Simulation summary

- SnGeSe<sub>2</sub> in Pmc2<sub>1</sub>, -4.5% strain applied along the [100] axis: rVV10 theoretical lowest direct bandgap 0.993 eV